Calculated properties

[DFT (r2SCAN)] Sr2Ca2MnFeNb2O11F (space group #9): magnetic moment = 0.00 μB/atom